First-principles data

| Crystal | Symmetry | Functional | Result |
|---|---|---|---|
| K3Yb(BO3)2 | #58 | DFT (r2SCAN) | nearest neighbours (B–O) 1.38 Å; nearest neighbours (Yb–O) 2.23 Å; nearest neighbours (K–O) 2.72 Å |
| Tl5PaS5 | #12 | r2SCAN+rVV10 | nearest neighbours (Pa–S) 2.57 Å; nearest neighbours (Tl–S) 2.92 Å |
| Ba8Bi4O17 | #107 | DFT (r2SCAN) | nearest neighbours (Bi–O) 2.03 Å; nearest neighbours (Ba–O) 2.44 Å |
| In2CrSnCl6 | #2 | r2SCAN+U+rVV10 | nearest neighbours (Cr–Cl) 2.39 Å; nearest neighbours (Sn–Cl) 2.79 Å; nearest neighbours (In–Cl) 3.08 Å |
| Ba2RuCuGa6 | #166 | DFT (r2SCAN) | nearest neighbours (Ru–Ga) 2.45 Å; nearest neighbours (Cu–Ga) 2.50 Å; nearest neighbours (Ba–Ga) 3.47 Å |
| Ho3Pt2Ga9 | #71 | DFT (r2SCAN) | nearest neighbours (Ga–Ga) 2.48 Å; nearest neighbours (Pt–Ga) 2.53 Å; nearest neighbours (Ho–Ga) 3.00 Å |
| Rb2KOsO4 | #139 | DFT (r2SCAN) | nearest neighbours (Os–O) 1.84 Å; nearest neighbours (K–O) 2.69 Å; nearest neighbours (Rb–O) 2.98 Å |
| Rb2Y2Te3S | #156 | r2SCAN+rVV10 | nearest neighbours (Y–S) 2.84 Å; nearest neighbours (Y–Te) 3.07 Å; nearest neighbours (Rb–S) 3.40 Å; nearest neighbours (Rb–Te) 3.58 Å |
| VCo4Zn3 | I4/mmm | DFT (r2SCAN) | nearest neighbours (Co–Zn) 2.46 Å; nearest neighbours (V–Co) 2.46 Å |
| Rb2Ac2PaSe6 | C2/m | r2SCAN+rVV10 | nearest neighbours (Pa–Se) 2.88 Å; nearest neighbours (Ac–Se) 3.10 Å; nearest neighbours (Rb–Se) 3.46 Å |
| Am2ON | R-3m | DFT (r2SCAN) | nearest neighbours (Am–N) 2.50 Å; nearest neighbours (Am–O) 2.53 Å |
| Cs3CrCl7 | #14 | r2SCAN+U+rVV10 | nearest neighbours (Cr–Cl) 2.29 Å; nearest neighbours (Cs–Cl) 3.46 Å |
| HfPdAu | #12 | DFT (r2SCAN) | nearest neighbours (Hf–Pd) 2.82 Å; nearest neighbours (Pd–Au) 2.82 Å |
| LaAuTeS | #166 | r2SCAN+rVV10 | nearest neighbours (Au–Te) 2.70 Å; nearest neighbours (La–S) 2.83 Å |
| Y2Mo3O12 (yttrium molybdate) | #113 | DFT (r2SCAN) | nearest neighbours (Mo–O) 1.75 Å; nearest neighbours (Y–O) 2.24 Å |
| BaRuIrB2 | I-4m2 | DFT (r2SCAN) | nearest neighbours (Ir–B) 2.10 Å; nearest neighbours (Ru–B) 2.10 Å; nearest neighbours (Ba–B) 3.44 Å |
| CsAcMnSe3 | #63 | r2SCAN+rVV10 | nearest neighbours (Mn–Se) 2.50 Å; nearest neighbours (Ac–Se) 3.10 Å; nearest neighbours (Cs–Se) 3.68 Å |
| La8Co2In | #12 | DFT (r2SCAN) | nearest neighbours (La–Co) 2.42 Å; nearest neighbours (La–In) 3.45 Å |
| MnTiS3 | #148 | DFT (r2SCAN) | nearest neighbours (Ti–S) 2.39 Å; nearest neighbours (Mn–S) 2.47 Å |
| CsSb2Se4 | P-1 | r2SCAN+rVV10 | nearest neighbours (Se–Se) 2.39 Å; nearest neighbours (Sb–Se) 2.57 Å; nearest neighbours (Cs–Se) 3.61 Å |
| Ca3NiTiO6 | #167 | r2SCAN+U | nearest neighbours (Ti–O) 1.95 Å; nearest neighbours (Ni–O) 2.16 Å; nearest neighbours (Ca–O) 2.31 Å |
| KAu3SeS | #156 | r2SCAN+rVV10 | nearest neighbours (Au–S) 2.35 Å; nearest neighbours (Au–Se) 2.47 Å; nearest neighbours (K–Se) 3.54 Å |
| hydrogen bromide phase III | #36 | r2SCAN+rVV10 | nearest neighbours (H–Br) 1.45 Å |
| VMoP2 | #26 | DFT (r2SCAN) | nearest neighbours (V–P) 2.37 Å; nearest neighbours (Mo–P) 2.41 Å |